First-principles data

A C atom (bonded to H, N and C, and to Mo of the surface; one of 2 alike) of intact adsorbed pyrrole on uncovered (110) face of molybdenum (coverage 0.89 per nm²) was studied in PBEsol ΔSCF on r2SCAN+rVV10 geometries (remark: its lab check passed, but had no case like this), where its C 1s BE (vs. E$_{F}$, one-point calibration to experiment) equals 284.90 eV.